{"formula": "MgCrO4", "sg": "C2/m", "case": "neutral O vacancy (site 2 of 5), 24-atom cell, from the pure elements", "xc": "SCAN", "remark": "doubtful: it includes the strain energy of another functional's geometry", "formation energy [eV]": 3.28}
{"formula": "trigonal YScCu", "sg": "P31m", "case": "neutral vacancy on the Sc sublattice, supercell size: 27 atoms, reference: pure elements", "xc": "PET-MAD-S 1.6 (machine-learned potential)", "formation energy [eV]": 1.34}
{"formula": "tetragonal TiRhPdGa", "sg": "I-4m2", "case": "neutral vacancy on the Ga sublattice, supercell size: 32 atoms, reference: pure elements", "xc": "MS-B86bl", "remark": "doubtful: it includes the strain energy of another functional's geometry", "formation energy [eV]": 2.42}
{"formula": "tetragonal Y3Ru2Ni", "sg": "P4/mmm", "case": "neutral vacancy on the Y sublattice (14-fold site), supercell size: 24 atoms, reference: pure elements", "xc": "PET-OMat-S (machine-learned potential)", "remark": "doubtful: a label or description may not fit the structure that was computed", "formation energy [eV]": 4.53}
{"formula": "trigonal Zr2Ni4GaSb", "sg": "P-3m1", "case": "neutral vacancy on the Sb sublattice, supercell size: 32 atoms, reference: pure elements", "xc": "r2SCAN meta-GGA", "formation energy [eV]": 3.21}
{"formula": "rhombohedral Y2PtAl6Ge4", "sg": "R-3m", "case": "neutral vacancy on the Pt sublattice, supercell size: 52 atoms, reference: pure elements", "xc": "r2SCAN meta-GGA", "formation energy [eV]": 5.02}
{"formula": "monoclinic ZrV6Sn4", "sg": "C2/m", "case": "neutral N interstitial, supercell size: 33 atoms, reference: pure elements", "xc": "GGA-PBEsol", "remark": "doubtful: it relaxed to a cell whose proportions differ from the given one's by over 8%", "formation energy [eV]": -2.73}
{"formula": "tetragonal Sr2ScPd7P3", "sg": "I-4m2", "case": "neutral vacancy on the P sublattice (5-fold site), supercell size: 26 atoms, reference: pure elements", "xc": "HSE06 hybrid DFT", "remark": "doubtful: it includes the strain energy of another functional's geometry", "formation energy [eV]": 2.38}